Np2Te5 (space group P42/nmc) by r2SCAN => total magnetic moment per atom 0.99 μB/atom
ordered TiFeCoAl₀.₅Ga₀.₅ (space group P-4m2) by HSE06 => ΔH_f -0.29 eV atom⁻¹
ordered HfV₃Si₀.₅Ge₁.₅ (space group C2), cell parameters taken from Hf₂Ta₆SiGe₃ by LDA (VWN) => density of states within about 0.4 eV of the Fermi energy 1.067 states/eV per atom
Y4LuP5 (space group I4/m), +3% biaxial strain in the (001) plane by WC => density of states within about 0.2 eV of the Fermi energy 0.105 states/eV per atom
MgNa₂SnTe₄ (space group I-4) by LDA => calculated smallest direct gap 1.321 eV
NbCoSi (space group R-3m) by r2SCAN => Hill shear modulus 86.60 GPa, E_Hill 224.8 GPa, c11 300.1 GPa, c12 126.4 GPa, c13 128.8 GPa
MnPtCo₄ (space group Cmmm) by PET-OMat-S (machine-learned potential) => min. optical phonon freq. at Γ (imag. as negative) 120.5 cm^-1
WAg (space group Pm-3m), at 3 GPa by r²SCAN+SOC => calculated band gap E_g 0.00 eV